Simulation summary

According to HSE06, SrBaSbCl in No. 123 has a theoretical VBM–CBM gap of 0.24 eV.
According to r2SCAN, a sheet of BaSb₂Te₄ (at the lattice parameters of PbSb₂Te₄) has a CBM depth below vacuum of 4.18 eV.